Calculated properties

BEEF-vdW gives Ga3AlPBi2As (Pmm2) an alloy formation enthalpy from the Pmm2 parent compounds Ga₃AlPAs₃ and Ga₃AlPBi₃ of 57.05 meV atom⁻¹. r2SCAN gives Ga₃AlPBiAs₂ (Pm) an alloy formation enthalpy from the Pmm2 parent compounds Ga₃AlPAs₃ and Ga₃AlPBi₃ of 37.84 meV atom⁻¹.